Simulation summary

r2SCAN+D3(BJ) run on TiSn2Se6 in C2/m, -1.2% uniaxial strain along [010] finished: a = 13.94 Å, unit cell dimension b = 3.692 Å, unit cell dimension c = 9.077 Å, mass per unit volume = 5.602 g/cm³, mean distance to the closest neighbouring atom = 2.628 Å, shortest center-to-vertex distance in the Se coordination polyhedron = 2.582 Å
r2SCAN+SOC run on rhombohedral V₂RhC in R3̄m finished: E_form = -0.6 eV per atom
Tersoff (force field) run on orthorhombic Si₇C in Amm2, +3.38% shear strain between [100] and [001] (remark: without LO-TO splitting) finished: highest Γ-point phonon frequency = 791 cm-1
PET-OMAD-S+D3(BJ) (machine-learned potential) run on Ag2HfCl6 in P-31m finished: E_form = -1.3 eV per atom
CAM-B3LYP run on monoclinic Sc₂CuAgSn₂S₆ in Cm, +2% uniaxial strain along [100] finished: calculated minimum vertical band gap = 4.831 eV
r2SCAN run on trigonal Sc₂InAlN₄ in P3m1, at 4 GPa (remark: doubtful: the cell's symmetry or starting geometry may have kept it from a lower structure; without LO-TO splitting) finished: highest Γ-point phonon frequency = 761 cm-1
GAM run on cubic CsRbCdZnF₆ in F4̄3m finished: E_form = -2.6 eV per atom
PBEsol run on Pt2Mo-type MoNi₂ in Immm, -1.5% biaxial strain in the (001) plane (remark: without LO-TO splitting) finished: highest Γ-point phonon frequency = 274 cm-1